- NbWS4 (Cm), free-standing 2D crystal, 2-layer slab: rev-vdW-DF2 cleaving energy 0.4 J m-2
- 3R-MoS2 (R3m), sheet, 1 layer: PET-OMat-S+D3(BJ) (machine-learned potential) cleaving energy 0.5 J m-2